Relaxed structures from a DFT study of In on Hf's site near the interface of amorphous HfO2 on amorphous In3GaZn2O8

They can include metastable forms and reference structures, such as a clean host or a free molecule. Learned potentials proposed many of the starting structures, and made any amorphous part.

A periodic cell (Ga10Hf39In31O160Zn20, charge +1), relaxed in r2SCAN:
260
Lattice="11 0 0 0 11 0 0 0 26.6804" pbc="T T T"
O 4.326 5.908 0.332
In 1.659 9.349 0.345
O 3.487 8.434 0.609
O 5.35 10.905 0.564
Zn 6.092 1.709 0.703
Ga 0.851 4.113 0.725
O 10.509 5.421 0.902
In 9.659 1.841 0.993
O 0.327 7.863 1.148
O 6.94 5.265 1.458
Zn 6.869 7.376 1.455
O 7.508 9.682 1.509
O 8.817 7.312 1.564
In 9.644 9.376 1.824
O 0.564 2.67 1.906
O 1.929 5.103 1.977
O 0.715 10.285 2.005
In 1.924 1.052 2.107
Zn 5.597 3.953 2.103
In 3.641 6.566 2.124
In 4.823 9.558 2.056
In 8.829 5.264 2.339
Ga 0.702 6.492 2.389
O 9.28 0.418 2.501
O 3.543 2.303 2.488
O 6.371 2.167 2.596
Zn 7.314 0.242 2.68
O 9.124 3.213 2.757
O 5.364 7.652 2.767
O 3.155 10.479 2.993
O 2.096 7.416 3.232
Zn 2.981 3.875 3.382
O 4.596 5.044 3.391
Zn 4.419 1.083 3.73
O 10.511 5.902 3.657
O 5.76 10.641 3.695
In 1.582 9.307 3.789
O 10.274 9.089 3.926
Zn 7.719 2.513 3.953
In 10.963 3.468 3.98
O 0.694 1.356 4.256
O 7.918 5.623 4.263
In 9.992 0.151 4.543
In 5.782 6.496 4.621
In 9.25 7.368 4.701
O 8.017 0.657 4.91
O 1.822 3.918 4.901
O 7.27 8.046 4.893
O 3.545 1.353 5.428
In 6.637 9.863 5.446
O 7.063 3.076 5.686
O 9.785 3.675 5.667
O 3.861 6.867 5.724
O 1.891 9.156 5.839
Ga 8.08 4.647 5.873
In 1.587 1.396 6.198
In 2.62 5.252 6.296
O 6.295 5.455 6.355
O 10.758 0.097 6.522
O 4.762 9.673 6.462
O 9.894 7.98 6.571
Ga 3.41 8.401 6.625
Ga 4.249 0.42 6.844
In 7.656 1.423 6.936
Zn 5.493 3.552 6.882
Zn 0.327 9.208 6.981
O 7.544 10.354 7.245
O 5.591 1.531 7.403
O 3.811 4.16 7.542
O 8.791 5.356 7.46
O 0.992 5.577 7.484
In 10.549 4.02 7.692
O 2.724 0.396 7.851
O 0.863 2.344 7.94
Ga 9.133 7.101 7.952
O 9.083 2.314 8.1
Zn 6.447 6.028 8.15
O 2.977 8.076 8.438
In 10.36 0.593 8.566
O 6.364 4.032 8.798
O 7.529 7.588 8.756
O 0.543 9.752 8.88
Zn 1.401 6.699 9.016
In 7.053 9.711 9.137
O 10.389 7.028 9.298
Zn 5.427 1.3 9.404
Zn 2.13 2.042 9.381
In 2.66 9.949 9.449
In 4.365 4.431 9.586
O 4.934 10.379 9.619
O 7.288 1.138 9.736
In 8.029 3.323 9.78
O 10.038 4.248 9.816
O 5.338 6.384 9.758
O 9.1 10.024 9.751
O 4.012 2.426 9.909
O 2.687 5.637 10.203
Ga 10.534 8.787 10.283
O 10.466 1.22 10.523
In 3.756 7.365 10.665
O 1.308 7.911 10.749
O 2.314 0.506 10.751
Ga 9.792 5.909 10.806
In 7.001 7.06 11.032
O 1.67 3.005 11.189
O 7.994 5.253 11.184
O 6.603 9.083 11.167
In 8.581 0.553 11.268
O 9.159 7.66 11.35
In 10.632 3.046 11.625
O 3.503 9.147 11.62
Ga 5.117 10.131 11.585
O 8.518 2.679 11.791
Zn 0.776 0.377 11.863
In 3.568 1.938 11.954
O 4.065 4.075 12.082
In 2.06 4.841 12.088
O 10.837 9.68 12.086
O 10.881 5.239 12.192
O 5.433 0.889 12.254
O 5.267 6.791 12.459
In 1.38 8.333 12.802
Zn 8.097 4.224 12.919
O 8.069 10.668 13.035
In 9.141 8.781 13.122
O 10.847 1.502 13.173
Ga 5.009 5.129 13.214
O 2.28 6.477 13.439
O 2.629 1 13.595
O 5.209 9.854 13.695
O 6.41 4.096 13.763
O 10.698 7.544 13.94
Zn 5.831 8.017 13.911
O 1.257 3.894 13.967
O 7.685 7.639 13.997
Hf 6.372 0.417 14.199
O 9.254 4.64 14.411
Hf 0.088 5.629 14.394
Zn 3.387 10.367 14.352
Zn 9.801 0.715 14.676
Hf 1.213 2.037 14.716
O 2.259 8.766 14.716
O 4.34 5.28 14.971
O 5.199 1.91 15.112
O 8.095 0.432 15.375
Hf 3.128 6.933 15.361
O 0.494 10.935 15.388
Zn 8.327 6.651 15.47
O 4.896 7.952 15.626
O 10.44 2.413 15.679
Hf 5.824 3.877 15.725
O 1.539 5.825 15.954
O 5.898 10.782 16.212
O 2.467 2.325 16.323
O 6.979 5.421 16.334
O 10.047 5.945 16.281
O 3.141 10.718 16.312
O 7.5 2.792 16.363
Hf 9.281 3.869 16.403
Hf 1.382 9.726 16.638
Hf 4.372 1.185 16.892
O 7.663 7.908 16.989
Hf 5.822 8.894 17.127
Hf 7.79 0.909 17.293
O 4.695 3.378 17.346
O 2.545 7.811 17.317
O 10.843 8.282 17.345
O 0.151 4.061 17.64
O 9.475 10.667 17.633
Hf 0.664 6.407 17.705
Hf 2.019 3.277 17.989
O 8.618 4.619 18.199
O 9.224 2.041 18.273
Hf 7.115 6.033 18.28
Hf 9.077 8.773 18.268
O 5.964 1.254 18.4
O 5.311 7.365 18.364
O 4.514 9.878 18.484
O 7.251 9.957 18.492
O 1.278 10.64 18.478
O 2.212 5.144 18.777
O 3.458 1.876 18.859
Hf 10.447 0.524 19.235
O 0.907 2.059 19.152
Hf 3.586 8.111 19.268
Hf 5.277 3.111 19.412
Hf 10.027 3.646 19.435
O 5.98 4.905 19.352
O 8.363 7.183 19.447
O 10.664 5.832 19.514
O 1.442 7.661 19.697
O 10.006 9.45 19.964
Hf 6 10.576 19.966
Hf 2.413 0.604 20.086
O 6.742 2.46 20.558
O 9.82 1.91 20.706
O 8.683 4.496 20.704
Hf 1.504 5.747 20.661
O 3.597 6.63 20.68
O 2.711 9.636 20.671
O 5.144 8.964 20.83
O 0.609 0.13 21.025
O 4.464 0.717 21.034
O 0.472 3.962 21.038
O 4.25 3.695 21.132
Hf 9.279 6.339 21.118
Hf 0.684 9.014 21.163
O 7.389 10.647 21.343
O 2.299 1.891 21.711
O 0.084 6.965 21.876
Hf 7.492 3.518 22.008
Hf 0.306 2.118 22.094
O 8.018 7.61 22.069
Hf 4.374 5.513 22.201
O 4.404 0.141 22.407
O 6.384 5.203 22.382
Hf 3.929 9.013 22.482
O 2.247 5.617 22.556
Hf 4.111 2.305 22.731
Hf 8.212 9.513 22.669
O 1.98 8.522 22.779
O 10.223 9.364 22.803
O 8.84 5.357 23.06
O 8.938 2.599 23.212
O 4.829 7.327 23.194
O 6.17 2.402 23.252
O 0.579 0.674 23.743
O 4.039 4.112 23.703
O 0.451 3.248 23.805
Hf 7.239 6.593 23.778
Hf 1.341 6.874 23.842
O 7.236 8.646 24.246
O 8.621 10.907 24.245
O 3.183 1.729 24.457
Hf 9.747 4.198 24.518
Hf 7.563 1.688 24.577
O 3.962 9.339 24.553
Hf 10.506 10.229 24.701
O 6.146 0.24 24.871
O 10.908 5.922 24.899
O 5.73 5.857 25.011
O 2.832 6.395 25.04
Hf 1.179 1.882 25.289
O 0.613 8.521 25.255
O 7.996 3.539 25.369
In 4.14 0.186 25.522
O 8.377 6.263 25.485
Hf 4.497 7.527 25.535
Hf 3.911 4.441 25.699
Hf 7.224 9.901 26.111
O 10.812 0.556 26.213
O 10.586 3.13 26.186
O 2.181 3.572 26.218
O 9.259 9.147 26.197
Zn 6.894 4.841 26.275
Hf 9.995 7.126 26.359
O 2.332 0.398 26.616
O 7.877 1.117 26.622
O 6.081 8.273 26.56
O 5.291 3.319 26.655

A periodic cell (Ga10Hf39In31O160Zn20, net moment 1 μB), relaxed in r2SCAN:
260
Lattice="11 0 0 0 11 0 0 0 26.6804" pbc="T T T"
O 4.326 5.839 0.335
In 1.689 9.321 0.321
O 5.335 10.881 0.531
Zn 6.095 1.674 0.68
Ga 0.847 4.111 0.728
O 3.485 8.364 0.663
O 10.504 5.418 0.903
In 9.664 1.84 0.984
O 0.338 7.855 1.148
Zn 6.873 7.346 1.446
O 6.955 5.248 1.451
O 7.489 9.686 1.514
O 8.819 7.314 1.568
In 9.636 9.38 1.805
O 0.574 2.653 1.902
In 1.948 1.042 2.034
O 1.922 5.099 1.978
In 4.845 9.539 2.037
O 0.715 10.286 1.964
Zn 5.587 3.937 2.065
In 3.639 6.551 2.119
In 8.836 5.259 2.345
Ga 0.702 6.489 2.395
O 9.278 0.416 2.491
O 3.555 2.285 2.497
O 6.405 2.167 2.561
Zn 7.305 0.261 2.669
O 9.142 3.211 2.766
O 5.374 7.632 2.763
O 3.158 10.47 2.952
O 2.094 7.405 3.249
Zn 2.989 3.866 3.37
O 4.609 5.026 3.378
O 10.5 5.916 3.659
In 1.563 9.313 3.73
O 5.75 10.641 3.685
Zn 4.364 1.033 3.753
Zn 7.71 2.533 3.948
O 10.26 9.093 3.907
In 10.976 3.44 3.988
O 0.686 1.342 4.275
O 7.911 5.617 4.268
In 9.975 0.149 4.529
In 5.783 6.489 4.612
In 9.245 7.374 4.689
O 8.001 0.667 4.902
O 1.82 3.968 4.865
O 7.269 8.048 4.892
In 6.63 9.866 5.431
O 3.522 1.325 5.458
O 7.054 3.092 5.689
O 9.784 3.672 5.665
O 3.846 6.886 5.669
O 1.87 9.256 5.779
Ga 8.083 4.655 5.886
In 1.564 1.267 6.218
In 2.61 5.277 6.275
O 6.298 5.485 6.373
O 4.759 9.674 6.446
O 10.704 0.065 6.52
Ga 3.371 8.431 6.548
O 9.901 7.952 6.57
Ga 4.249 0.409 6.88
In 7.646 1.427 6.925
Zn 5.493 3.574 6.892
Zn 0.333 9.187 6.976
O 7.528 10.357 7.238
O 5.582 1.547 7.408
O 3.814 4.206 7.532
O 8.803 5.33 7.479
O 1.001 5.553 7.502
In 10.569 3.995 7.683
O 2.729 0.341 7.895
O 0.856 2.292 7.936
Ga 9.142 7.073 7.955
O 9.073 2.316 8.091
Zn 6.372 6.063 8.174
O 2.863 8.078 8.296
In 10.331 0.581 8.562
O 6.338 4.07 8.813
O 7.529 7.573 8.757
O 0.51 9.759 8.866
Zn 1.463 6.732 8.998
In 7.036 9.699 9.126
O 10.408 7.026 9.302
Zn 5.421 1.305 9.411
Zn 2.148 1.948 9.353
In 2.653 9.82 9.499
In 4.325 4.456 9.58
O 4.965 10.375 9.616
O 7.284 1.17 9.732
In 8.017 3.338 9.762
O 10.043 4.238 9.81
O 5.283 6.426 9.822
O 9.072 10.023 9.752
O 4.001 2.436 9.898
O 2.658 5.646 10.246
Ga 10.524 8.796 10.266
O 10.449 1.203 10.519
O 2.324 0.456 10.741
O 1.342 8.006 10.72
Ga 9.802 5.904 10.792
In 7.016 7.065 11.004
In 3.763 7.218 11.068
O 1.667 2.965 11.198
O 8.004 5.254 11.175
O 6.646 9.094 11.19
In 8.555 0.557 11.266
O 9.168 7.656 11.349
In 10.618 3.033 11.593
O 3.542 9.158 11.628
Ga 5.149 10.132 11.58
Zn 0.778 0.383 11.849
O 8.507 2.685 11.777
In 3.569 1.919 11.937
O 4.069 4.075 12.088
In 2.042 4.795 12.118
O 10.819 9.691 12.087
O 10.878 5.237 12.189
O 5.44 0.892 12.251
O 5.385 6.767 12.532
In 1.362 8.351 12.795
Zn 8.064 4.211 12.906
In 9.144 8.791 13.113
O 8.09 10.697 13.061
O 10.834 1.507 13.158
O 2.571 6.585 13.224
Ga 4.999 5.104 13.256
O 2.619 0.994 13.578
O 5.223 9.857 13.694
O 6.406 4.086 13.796
O 10.724 7.508 13.891
O 1.247 3.927 13.974
Zn 5.878 8.043 13.974
O 7.728 7.688 14.066
Hf 6.37 0.428 14.222
Zn 3.392 10.367 14.339
O 9.209 4.603 14.416
Hf 10.995 5.594 14.39
Zn 9.784 0.717 14.67
Hf 1.195 2.032 14.699
O 2.248 8.773 14.692
O 4.324 5.287 14.995
O 5.199 1.926 15.108
Hf 3.147 6.978 15.34
O 8.087 0.452 15.404
O 0.486 10.942 15.383
Zn 8.303 6.694 15.552
O 10.438 2.424 15.662
O 4.904 7.971 15.662
Hf 5.817 3.892 15.766
O 1.503 5.91 15.855
O 5.875 10.773 16.196
O 2.464 2.354 16.26
O 10.015 5.95 16.268
O 3.129 10.718 16.294
O 7.483 2.808 16.385
Hf 9.264 3.859 16.428
O 6.95 5.451 16.369
Hf 1.374 9.737 16.658
Hf 4.352 1.196 16.869
O 7.654 7.938 17.035
Hf 5.822 8.929 17.185
Hf 7.791 0.922 17.325
O 2.529 7.826 17.299
O 4.656 3.405 17.351
O 10.819 8.293 17.362
O 0.159 4.105 17.6
Hf 0.666 6.424 17.675
O 9.482 10.685 17.657
Hf 2.038 3.31 17.936
O 9.253 2.082 18.236
O 8.629 4.648 18.208
O 5.95 1.275 18.345
Hf 7.092 6.032 18.328
Hf 9.059 8.804 18.317
O 5.311 7.379 18.405
O 4.501 9.894 18.508
O 7.235 10.013 18.521
O 1.297 10.666 18.471
O 3.397 1.881 18.734
O 2.207 5.18 18.736
O 0.91 2.12 19.126
Hf 10.489 0.558 19.224
O 5.973 4.849 19.338
Hf 3.592 8.132 19.318
Hf 5.258 3.038 19.434
Hf 10.06 3.676 19.425
O 10.684 5.865 19.501
O 8.356 7.194 19.476
O 1.47 7.698 19.713
O 10.02 9.474 19.988
Hf 5.933 10.653 20.034
Hf 2.485 0.651 20.102
O 6.828 2.473 20.498
O 9.834 1.934 20.684
O 8.723 4.516 20.71
Hf 1.525 5.771 20.651
O 3.61 6.609 20.679
O 2.727 9.673 20.699
O 4.514 0.97 20.783
O 5.128 8.995 20.869
O 0.637 0.166 21.012
O 0.485 3.986 21.036
O 4.276 3.689 21.138
Hf 9.301 6.357 21.131
Hf 0.707 9.054 21.179
O 7.369 10.668 21.375
O 2.298 1.924 21.714
O 0.108 6.975 21.876
Hf 7.509 3.517 21.98
Hf 0.305 2.136 22.088
O 8.027 7.62 22.076
Hf 4.387 5.486 22.218
O 6.406 5.208 22.366
Hf 3.935 9.049 22.541
O 2.255 5.617 22.55
Hf 4.143 2.197 22.676
Hf 8.221 9.524 22.666
O 4.324 0.053 22.797
O 1.982 8.535 22.799
O 10.239 9.377 22.801
O 8.852 5.378 23.067
O 6.215 2.383 23.22
O 8.974 2.61 23.192
O 4.856 7.327 23.224
O 0.596 0.68 23.734
O 4.069 4.069 23.678
O 0.47 3.259 23.807
Hf 7.234 6.601 23.775
Hf 1.356 6.869 23.838
O 8.649 10.917 24.233
O 7.255 8.659 24.251
O 3.206 1.786 24.491
Hf 9.759 4.204 24.507
Hf 7.587 1.686 24.559
O 3.89 9.251 24.674
Hf 10.523 10.236 24.699
O 6.177 0.238 24.879
O 10.916 5.927 24.899
O 5.743 5.815 25.008
O 2.832 6.341 25.039
Hf 1.192 1.893 25.276
O 0.612 8.515 25.258
O 8.015 3.532 25.357
In 4.148 0.17 25.452
O 8.376 6.276 25.488
Hf 4.497 7.461 25.566
Hf 3.918 4.377 25.664
Hf 7.22 9.889 26.11
O 10.823 0.571 26.203
O 10.592 3.138 26.183
O 2.183 3.557 26.24
O 9.267 9.156 26.206
Zn 6.908 4.821 26.269
Hf 10 7.124 26.358
O 2.347 0.372 26.589
O 7.894 1.109 26.614
O 5.31 3.288 26.646
O 6.09 8.246 26.559

A periodic cell (Ga10Hf39In31O160Zn20, charge -1), relaxed in r2SCAN:
260
Lattice="11 0 0 0 11 0 0 0 26.6804" pbc="T T T"
In 1.756 9.282 0.24
O 4.325 5.792 0.337
O 5.226 10.953 0.562
Ga 0.825 4.098 0.758
O 3.491 8.294 0.753
O 10.496 5.401 0.921
In 9.628 1.846 0.955
Zn 5.028 1.78 1.089
O 0.456 7.773 1.098
O 7.027 5.357 1.412
Zn 6.931 7.431 1.444
O 7.453 9.647 1.511
O 8.89 7.357 1.602
In 9.624 9.412 1.79
O 0.567 2.625 1.925
O 0.697 10.2 1.909
In 1.857 0.959 2.007
O 1.932 5.053 2.006
In 4.844 9.506 2.006
Zn 5.785 4.082 2.112
In 3.65 6.524 2.124
Zn 7.205 0.419 2.275
O 3.553 2.149 2.438
In 8.871 5.266 2.356
Ga 0.729 6.463 2.405
O 9.236 0.426 2.483
O 6.41 2.262 2.498
O 9.131 3.208 2.786
O 5.393 7.614 2.779
O 3.118 10.421 2.967
Zn 3.041 3.81 3.3
O 2.107 7.339 3.318
O 4.631 4.997 3.387
O 5.778 10.708 3.574
O 10.514 5.921 3.676
In 1.525 9.25 3.711
Zn 4.248 0.875 3.842
Zn 7.678 2.464 3.95
O 10.261 9.102 3.904
In 10.989 3.407 3.985
O 0.687 1.288 4.265
O 7.912 5.63 4.266
In 9.933 0.149 4.511
In 5.791 6.525 4.629
In 9.241 7.385 4.671
O 1.865 3.929 4.803
O 7.994 0.699 4.945
O 7.279 8.081 4.897
In 6.64 9.933 5.332
O 3.499 1.352 5.502
O 7.056 3.099 5.697
O 9.806 3.668 5.663
O 3.85 6.893 5.669
O 1.856 9.287 5.768
Ga 8.097 4.649 5.871
In 1.538 1.183 6.226
In 2.611 5.262 6.219
O 6.311 5.502 6.371
O 4.747 9.704 6.354
O 10.663 0.049 6.518
Ga 3.365 8.451 6.519
O 9.904 7.934 6.562
Ga 4.255 0.409 6.907
Zn 5.497 3.589 6.876
In 7.633 1.427 6.953
Zn 0.321 9.178 6.971
O 7.472 10.352 7.214
O 5.569 1.566 7.421
O 3.819 4.226 7.509
O 8.811 5.312 7.475
O 1.016 5.535 7.476
In 10.58 3.983 7.679
O 2.726 0.31 7.903
O 0.853 2.263 7.929
Ga 9.144 7.055 7.945
O 9.076 2.321 8.094
Zn 6.362 6.065 8.174
O 2.855 8.086 8.264
In 10.317 0.577 8.564
O 6.333 4.078 8.813
O 7.535 7.559 8.757
O 0.5 9.758 8.858
Zn 1.476 6.726 8.97
In 7.028 9.682 9.102
O 10.416 7.018 9.29
Zn 5.42 1.309 9.426
Zn 2.139 1.931 9.352
In 2.644 9.795 9.511
In 4.313 4.46 9.559
O 4.971 10.377 9.601
O 7.286 1.188 9.722
O 9.059 10.024 9.738
In 8.017 3.349 9.759
O 10.048 4.235 9.807
O 5.274 6.429 9.828
O 3.99 2.44 9.892
O 2.649 5.642 10.235
Ga 10.517 8.794 10.254
O 10.437 1.199 10.521
O 2.318 0.448 10.739
O 1.345 8.016 10.702
Ga 9.804 5.903 10.782
In 7.012 7.062 11.005
In 3.758 7.193 11.107
O 1.657 2.957 11.192
O 8.007 5.255 11.173
O 6.653 9.094 11.177
In 8.54 0.555 11.263
O 9.169 7.656 11.336
In 10.609 3.028 11.601
O 3.549 9.153 11.601
Ga 5.154 10.127 11.574
O 8.497 2.687 11.776
Zn 0.773 0.382 11.851
In 3.564 1.918 11.934
O 4.063 4.074 12.094
In 2.035 4.786 12.111
O 10.812 9.689 12.073
O 5.437 0.892 12.238
O 10.874 5.239 12.18
O 5.398 6.766 12.543
In 1.357 8.349 12.782
Zn 8.055 4.211 12.911
In 9.141 8.79 13.106
O 8.087 10.695 13.062
O 10.818 1.499 13.156
O 2.592 6.588 13.181
Ga 4.987 5.106 13.269
O 2.61 0.99 13.567
O 5.22 9.854 13.677
O 6.403 4.103 13.809
O 10.723 7.506 13.873
O 1.228 3.919 13.958
Zn 5.878 8.045 13.994
O 7.731 7.688 14.068
Hf 6.364 0.429 14.232
Zn 3.391 10.369 14.339
O 9.213 4.585 14.413
Hf 10.985 5.591 14.382
Zn 9.781 0.706 14.686
Hf 1.184 2.023 14.697
O 2.256 8.773 14.661
O 4.316 5.302 15.003
O 5.206 1.939 15.101
O 8.078 0.461 15.412
Hf 3.142 7.002 15.352
O 0.484 10.932 15.379
Zn 8.295 6.721 15.581
O 10.436 2.417 15.67
O 4.906 7.979 15.68
Hf 5.817 3.909 15.786
O 1.497 5.912 15.829
O 2.466 2.378 16.225
O 5.853 10.765 16.175
O 10.01 5.963 16.252
O 3.118 10.725 16.286
O 7.487 2.826 16.389
Hf 9.27 3.868 16.437
O 6.939 5.474 16.388
Hf 1.372 9.743 16.687
Hf 4.344 1.207 16.858
O 7.658 7.964 17.046
Hf 5.824 8.946 17.209
Hf 7.801 0.942 17.339
O 2.497 7.84 17.265
O 4.641 3.422 17.351
O 10.807 8.303 17.38
O 0.159 4.125 17.584
Hf 0.666 6.433 17.661
O 9.492 10.707 17.669
Hf 2.046 3.333 17.91
O 9.257 2.106 18.244
O 8.644 4.672 18.21
O 5.954 1.291 18.313
Hf 9.052 8.828 18.344
Hf 7.089 6.035 18.357
O 5.325 7.406 18.441
O 4.505 9.922 18.518
O 7.235 10.045 18.526
O 1.299 10.69 18.474
O 3.368 1.881 18.674
O 2.203 5.199 18.714
O 0.91 2.162 19.122
Hf 10.504 0.587 19.236
O 5.99 4.824 19.338
Hf 10.075 3.701 19.435
Hf 3.632 8.175 19.408
Hf 5.246 3.005 19.46
O 10.7 5.892 19.497
O 8.361 7.207 19.491
O 1.514 7.738 19.739
O 10.025 9.506 20.001
Hf 2.518 0.7 20.118
Hf 5.909 10.711 20.051
O 6.854 2.456 20.496
Hf 1.55 5.797 20.646
O 4.54 1.07 20.715
O 9.844 1.964 20.701
O 8.732 4.522 20.726
O 3.642 6.582 20.656
O 2.728 9.733 20.734
O 5.086 9.05 20.907
O 0.648 0.205 21.014
O 0.498 4.015 21.041
Hf 9.314 6.364 21.149
O 4.306 3.701 21.152
Hf 0.721 9.091 21.196
O 7.349 10.671 21.388
O 2.309 1.961 21.724
O 0.123 6.988 21.877
Hf 7.512 3.495 21.994
Hf 0.322 2.167 22.102
O 8.046 7.632 22.083
Hf 4.425 5.508 22.229
O 6.441 5.218 22.368
O 2.279 5.643 22.538
Hf 3.912 9.157 22.634
Hf 4.165 2.157 22.694
Hf 8.238 9.542 22.667
O 1.974 8.559 22.808
O 10.255 9.405 22.793
O 4.167 0.06 23.061
O 8.877 5.391 23.082
O 8.954 2.629 23.245
O 6.222 2.375 23.253
O 4.866 7.372 23.259
O 4.096 4.087 23.645
O 0.635 0.696 23.734
O 0.466 3.279 23.824
Hf 7.261 6.613 23.796
Hf 1.379 6.872 23.84
O 8.679 10.942 24.216
O 7.319 8.663 24.269
Hf 9.745 4.218 24.539
O 3.236 1.949 24.596
Hf 7.574 1.678 24.652
Hf 10.541 10.264 24.696
O 3.716 9.134 24.835
O 6.207 0.184 24.883
O 10.946 5.924 24.911
O 5.774 5.802 25.001
O 2.83 6.279 25.045
O 0.6 8.51 25.236
In 4.146 0.139 25.306
Hf 1.213 1.914 25.285
O 8.045 3.509 25.454
O 8.417 6.265 25.495
Hf 3.866 4.331 25.618
Hf 4.501 7.406 25.603
Hf 7.262 9.909 26.099
O 10.862 0.576 26.207
O 10.6 3.135 26.201
O 9.3 9.164 26.219
O 2.159 3.559 26.3
Zn 6.866 4.778 26.268
Hf 10.044 7.135 26.361
O 2.375 0.356 26.577
O 7.967 0.972 26.623
O 5.273 3.306 26.641
O 6.073 8.279 26.557
